DFT results

According to DFT (LDA), In5GaP4Sb2 (C222) has a heat of formation of -0.2 eV/atom.